First-principles data

formula  space group  system  method  remark  result
AlN(0001) with NH3 adsorbed on a quarter of the first-layer Al atoms and NH2 on all the others  -  surface Al atom (bonded to 3 N, and to O of the adsorbate; 1.9 Å below the adsorbate-free surface's top heavy atom) beside reacted CO2 (turned into CH2NO2 (with NH2 from the slab, on Al)), surface concentration Γ = 1.00 nm⁻²  PBEsol ΔSCF on r²SCAN+rVV10 geometries  its lab check passed, but had no case like this; the slab has an unscreened polarization field; the slab's own field lowers the top's lines by roughly 0.55 eV against the substrate's; its calibration, in a metal, may not carry over; other products may be lower  Al 2p3/2 BE (vs. E_vac of the adsorbate-free surface, one-point calibration to experiment) 77.46 eV
gaseous MeSH  -  name: methanethiol  G0W0@ωB97X-D3(BJ)//ωB97X-D3(BJ)  -  binding energy of the occupied level numbered 1 from the HOMO, degenerate sets counted once 9.5 eV; binding energy of the occupied level numbered 2 from the HOMO, degenerate sets counted once 12.2 eV; binding energy of the occupied level numbered 3 from the HOMO, degenerate sets counted once 13.9 eV; binding energy of the occupied level numbered 4 from the HOMO, degenerate sets counted once 15.3 eV; binding energy of the occupied level numbered 5 from the HOMO, degenerate sets counted once 15.7 eV
product-side complex on the gas-phase ligand-exchange pathway from WCl5 + Ga(CH3)3 to W(CH3)Cl4 + Ga(CH3)2Cl  -  in the doublet electronic state  ωB97X-D3(BJ)  -  d(W–Cl) for the bond broken by the reaction 2.60 Å; Mayer bond order of the reaction's scissile W–Cl bond 0.48; d(Ga–C) for the bond broken by the reaction 5.17 Å; Mayer bond order of the reaction's scissile Ga–C bond 0.00; r(W–C) for the bond made in the reaction 2.10 Å; Mayer bond order of the W–C bond formed in the reaction 1.11
HfZrO4  Pc  F on O's site next to interstitial H, on the O site with 1 Hf + 2 Zr neighbours at a mean 2.11 Å, net spin 0 μB at charge +2 and 1 μB at charge +1  DD-r²SCAN  one charge is never the lowest (negative U); the pair isn't bound at some charges; such values missed their lab check  Franck–Condon energy E_FC in final charge state +2, from the ground-state geometry of initial charge state +1 1.09 eV; Huang–Rhys factor S for relaxation in charge state +2 from the geometry of charge state +1 23; effective mode energy in charge state +2, one-dimensional +2/+1 configuration coordinate 41 meV; effective mode energy in charge state +1, one-dimensional +2/+1 configuration coordinate 37 meV
4H-SiC(11-20), clean before adsorbing 1.9 Br nm⁻²  -  surface unit cell of 1.07 nm²  r²SCAN+rVV10  -  number of back bonds broken in the simulation cell 0
elementary step CH3CH2OH* → CH2CH2OH* + H* on C6H6-covered Mo(110) with 1.7 preadsorbed C6H6 per nm²  -  1.75 nm² surface supercell  rev-vdW-DF2  this method missed its lab check on clean surfaces' barriers; any barrier to entering the layer is left out  transition-state level on the energy profile, with the gas-phase reactant as zero -0.07 eV
a-In–Ga–Zn–O with cation ratio In:Ga:Zn = 2:3:1  -  Ga atom (bonded to 5 O; 3.92 Å from the defect) at interstitial H (charge +1; as a hydroxyl; nearest metals Ga at 2.4 Å, Ga at 2.5 Å, Ga at 2.6 Å, In at 2.8 Å and Zn at 2.8 Å)  LAK on r²SCAN geometries  such values missed their lab check; a learned potential made the glass  ⁷¹Ga quadrupole coupling C_Q (eQV_zz/h) -23.1 MHz
elementary step HCOOH* → CHOH* + O* on PF3-covered Ir(111) with 2.9 preadsorbed PF3 per nm²  -  1.03 nm² surface supercell  harmonic transition-state theory on optB88-vdW//rev-vdW-DF2  the same calculation in rev-vdW-DF2 missed its lab check on clean surfaces' barriers  base-10 logarithm of the forward reaction rate constant in s⁻¹ at 200 °C 1.6; base-10 logarithm of the forward reaction rate constant in s⁻¹ at 300 °C 3.4; base-10 logarithm of the forward reaction rate constant in s⁻¹ at 400 °C 4.7; log10 k_b (s⁻¹ per site, unit coverages) at 300 °C 5.7
added boron atom in amorphous Ti37Al27C36  -  in one cell, at the most stable site, with nearby atoms C 1.55, C 1.63, Ti 2.19, Al 2.32, Al 2.33, Ti 2.33, Ti 2.48 Å away  r2SCAN  a learned potential made the glass  B Bader charge 0.22 e; est. partial vol. of B -0.8 Å³; greatest distance moved by a host atom (one of the titanium atoms) 1.06 Å
HfF4(100) surface  -  top Hf atom (originally bonded to 6 F) carrying 4 OH (the surface has 4 F fewer), surface unit cell of 1.52 nm²  r²SCAN+rVV10  -  q_Bader(Hf) 2.80 e; total ligand charge by Bader partitioning -2.56 e; Δz of the Hf atom (positive outward) 0.08 Å; shortest bond length between the Hf atom and the surface 2.10 Å; residual coordination number of the Hf atom to the surface 2
RuF5* → RuF4* + F* on Ru(0001) already carrying 11.8 × 10¹⁴ H adatoms/cm²  -  1.02 nm² surface supercell  rev-vdW-DF2  -  breaking Ru-F bond distance at the TS 2.57 Å; TS imaginary mode frequency with a frozen slab (absolute value) 86 1/cm; Bader charge on the adsorbate in the transition state (net) -1.46 e; ZPE correction to E_a,fwd -0.04 eV
added carbon atom in amorphous Mo2C  -  zero-point energy omitted, average of the model structures  RPBE on rescaled r²SCAN geometries  not checked against measurements; a most stable site has a host atom moved to another place, and a lower one may have been missed; a learned potential made the glass  solution energy per solute atom at the energetically preferred site, with respect to diamond -0.30 eV
mixed OH/H termination of Si0.5Ge0.5(100), with OH on the dimer Si and H on the dimer Ge, on alternate sides of the row  -  etch step (*GeH)(*Si)2Si(OH) + H2O(g) → (*GeH)(*Si)Si(OH)2 + *SiH (H2O breaking the Si-Si back bond), before the step the site Si has bonds of 1.66 (to O), 2.35 and 2.37 (to Si) and 2.47 Å (to Ge), 1.22 nm² slab cell  transition-state theory on ωB97M-V//r²SCAN+rVV10 with a CCSD(T) cluster correction  r2SCAN+rVV10 missed its lab check on barriers; one random arrangement of the alloy  log10 of the rate per empty site in s⁻¹ for gas-phase reactant at 1 Torr crossing the barrier at 25 °C -18.9; log10 of the rate per empty site in s⁻¹ for gas-phase reactant at 1 Torr crossing the barrier at 250 °C -10.1; log10 of the rate per empty site in s⁻¹ for gas-phase reactant at 1 Torr crossing the barrier at 600 °C -5.3; log10 of the first-order rate constant in s⁻¹ for reaction of the adsorbed reactant at 25 °C -17.8; log10 of the first-order rate constant in s⁻¹ for reaction of the adsorbed reactant at 250 °C -5.1; log10 of the first-order rate constant in s⁻¹ for reaction of the adsorbed reactant at 600 °C 1.6
Si2H6 adsorbed on Si-terminated IrSi(011) (axes b < a < c) precovered with 2.5 CH2CHCH2 per nm²  -  1.57 nm² surface supercell  r²SCAN+rVV10//rev-vdW-DF2  the same calculation in rev-vdW-DF2 missed its lab check on clean surfaces; it may split as it lands  adsorption energy ΔE_ads (exothermic negative) -0.37 eV
alpha-cristobalite SiO2 (101) surface carrying 4.9 × 10¹⁴ single silanols/cm²  -  band of the torsion of OH bonded to Hf (one mode per cell) at the reacting site after the step Hf-O-H* + SiMe3(NMe2) → Hf-O-SiMe3* + HNMe2 (earlier: HfCl4 binds at O-H and loses Cl as HCl, then H2O replaces the grafted group's Cl with OH, releasing HCl (three times)), 1.6 nm² supercell  PBEsol  such values missed their lab check in r2SCAN+rVV10; another conformer than in r2SCAN+rVV10; the product may have lower forms; less sure, as it couples to atoms that were held  harmonic frequency 437 1/cm
amorphous indium gallium oxide with an atomic In:Ga ratio of 2:1  -  O atom (bonded to 3 In and 1 Ga; 3.46 Å from the defect) at an O vacancy with one H 4.1 Å away (charge -1; as H on metal; the missing O was bonded to 1 In and 2 Ga; the metals nearest to the vacant site are In at 1.6 Å, In at 1.6 Å, In at 2.9 Å, In at 3.2 Å and Ga at 3.5 Å)  HSE06 on r²SCAN geometries  such values missed their lab check; a learned potential made the glass; metals trap two of the electrons, and in HSE06 such forms are almost never as stable as charge +1  ¹⁷O quadrupolar coupling constant C_Q -2.93 MHz
reaction Al(Cp)* → Al* + (Cp)* on Al/Cu-terminated θ-CuAl2(101)  -  -  rev-vdW-DF2  this method puts whole depositions too far uphill  reaction energy E_rxn, non-interacting separate adsorbates 0.13 eV
MgAl2O4 (amorphous)  -  one Kr atom, at one cell's bottleneck, in a ring of 4 Al, 1 Mg and 5 O atoms, centred 1.98 Å from the nearest atom of the undisturbed glass, closest contact Kr to O 2.49 Å, at the transition state  r²SCAN+rVV10  a learned potential made the glass; bonds of the glass change; a lower path may be missing  highest harmonic eigenfrequency of the guest with the glass immobilised 250 1/cm; 2nd largest harmonic wavenumber of the guest species with the host immobilized 230 1/cm
added boron atom in amorphous TaN  -  over-barrier hopping only, averaged over simulation cells  PBEsol + harmonic transition-state theory on rescaled r²SCAN geometries and vibrations  not checked against measurements; the glass itself settled at a site, which makes this unsure; a most stable site has a host atom moved to another place, and a lower one may have been missed; for H in metallic glasses such barriers are mostly above the measured ones; a learned potential made the glass; may be off by several orders of magnitude  log10 diff. coeff. (m²/s) at 25 °C -59.4; log10 diff. coeff. (m²/s) at 100 °C -48.8; log10 diff. coeff. (m²/s) at 400 °C -30.0
single He atom on a pristine freestanding 1H-MoSe2 monolayer  -  -  transition-state theory on rev-vdW-DF2 on r²SCAN+rVV10 geometries  not checked against measurements; rough, by a factor of ten or more; no tunnelling  decadic logarithm of the sheet penetration rate (s⁻¹ per opening, from free gas at 1 bar, 25 °C) -71.0; decadic logarithm of the sheet penetration rate (s⁻¹ per opening, from free gas at 1 bar, 400 °C) -27.7
polar orthorhombic hafnium oxide  Pca2_1  O-site C (CO), on O bonded to 4 Hf at 2.18 Å on average, magnetization 0 μB per cell at charge +4 and 1 μB per cell at charge +3, not the lowest-energy form at charge +4  HISS + one-dimensional multiphonon theory with HSE06 coupling  it has rearranged away from the named sites; from an extrapolated curve; other routes probably dominate; such values missed their lab check badly, and real capture can be far faster  direct nonradiative multiphonon electron capture cross section at T = 300 K, initial charge state +4 2.4e-24 cm²
Si(100)-(2×1):H with one H per dimer Si atom  -  one impact of a neutral 50 eV Ar atom, incidence angle 75° to the normal, impact parameters 1.98 Å (H, 1.4 Å above the top) and 1.01 Å (H, 1.4 Å above the top), 0 K, depth zero at the highest host atom, positive inward, negative outward  r²SCAN molecular dynamics  one trajectory, not a mean  projectile d_NN (t = 26 fs) 2.30 Å; projectile d_NN (t = 30.2 fs) 1.85 Å; projectile d_NN (t = 36.2 fs) 1.68 Å; projectile d_NN (t = 74.1 fs) 2.97 Å; projectile d_NN (t = 125.2 fs) 2.48 Å; projectile d_NN (t = 176 fs) 1.93 Å
amorphous In-Ga-Zn oxide (In:Ga:Zn = 1:3:2)  -  Ga atom (bonded to 4 O; 3.10 Å from the defect) at interstitial H (charge -1; as a hydroxyl; nearest metals Ga at 2.3 Å, Zn at 2.4 Å, Zn at 2.7 Å, In at 2.8 Å and Ga at 2.8 Å)  HSE06 on r²SCAN geometries  such values missed their lab check; a learned potential made the glass; metals trap two of the electrons, and in HSE06 such forms are almost never as stable as charge +1; includes a lasting rearrangement of the glass  ⁷¹Ga quadrupole coupling C_Q (eQV_zz/h) 12.0 MHz
Al/Ni-terminated NiAl(110) precovered with 7.5 CH3 per nm², with a further CH3 adsorbed  -  0.94 nm² surface supercell  RPBE//rev-vdW-DF2  the same calculation in rev-vdW-DF2 missed its lab check on clean surfaces; the layer rearranges into a lower form than its reference  adsorption energy ΔE_ads (exothermic negative) -1.00 eV; adsorption energy penalty vs. the clean surface (positive = weaker binding) 0.12 eV